At the PET-MAD-S 1.6 (machine-learned potential) level, F4 H2 K1 Rb1 (I422) shows an elastic constant C44 of 10.22 GPa, a Poisson's ratio (Voigt–Reuss–Hill average) of 0.323, an isotropic aggregate VP of 4.026 km/s, a polycrystalline transverse sound velocity of 2.058 km/s and a Debye temperature ΘD from the average sound velocity of 282.1 K.
At the PET-OMAD-S (machine-learned potential) level, Mg2AgInSe4 (I-42m) shows an elastic constant C44 of 20.74 GPa, a Poisson's ratio (Voigt–Reuss–Hill average) of 0.366, an isotropic aggregate VP of 3.841 km/s, a polycrystalline transverse sound velocity of 1.763 km/s and a Debye temperature ΘD from the average sound velocity of 198.0 K.
At the DFT (r2SCAN) level, Gd1 H1 O1 (P4/nmm) shows an elastic constant C44 of 90.46 GPa, a highest spin magnetic moment among all atomic sites of 6.927 μB, a Poisson's ratio (Voigt–Reuss–Hill average) of 0.233, an isotropic aggregate VP of 5.525 km/s, a polycrystalline transverse sound velocity of 3.259 km/s and a Debye temperature ΘD from the average sound velocity of 479.0 K.
According to MACE-MPA-0 (machine-learned potential), Ag2 Si1 Te4 Zn1 (I4̄2m) has an elastic constant C44 of 15.98 GPa, a Poisson's ratio (Voigt–Reuss–Hill average) of 0.357, an isotropic aggregate VP of 3.168 km/s, a polycrystalline transverse sound velocity of 1.495 km/s and a Debye temperature ΘD from the average sound velocity of 159.4 K.
According to PET-OMat-S (machine-learned potential), Mo4 Ta1 Ti1 (P3̄m1) has an elastic constant C44 of 76.01 GPa, a Poisson's ratio (Voigt–Reuss–Hill average) of 0.361, an isotropic aggregate VP of 5.358 km/s, a polycrystalline transverse sound velocity of 2.497 km/s and a Debye temperature ΘD from the average sound velocity of 331.1 K.
At the PET-OMAD-S (machine-learned potential) level, Cu2 Ge4 Nb1 V1 (P4mm) shows an elastic constant C44 of 83.76 GPa, a Poisson's ratio (Voigt–Reuss–Hill average) of 0.277, an isotropic aggregate VP of 5.412 km/s, a polycrystalline transverse sound velocity of 3.004 km/s and a Debye temperature ΘD from the average sound velocity of 410.5 K.
According to DFT (PBEsol), Au4 In2 La5 Y1 (I4mm) has an elastic constant C44 of 21.42 GPa, a Poisson's ratio (Voigt–Reuss–Hill average) of 0.375, an isotropic aggregate VP of 3.138 km/s, a polycrystalline transverse sound velocity of 1.405 km/s and a Debye temperature ΘD from the average sound velocity of 158.7 K.
At the DFT (PBEsol) level, hexagonal-diamond Ge shows an elastic constant C44 of 38.64 GPa, a Poisson's ratio (Voigt–Reuss–Hill average) of 0.219, an isotropic aggregate VP of 4.970 km/s, a polycrystalline transverse sound velocity of 2.982 km/s and a Debye temperature ΘD from the average sound velocity of 346.4 K. Measurements on Ge (Fd-3m) find a Poisson's ratio of 0.278 (close to -s12/s11, cube-axis value), a transverse speed of sound of 3.1 km/s (293 K) and a Debye temperature of 362 K (value at 0 K). Measurements on Ge (cubic, Fd-3m) find a longitudinal speed of sound of 5.295 km/s (0 K).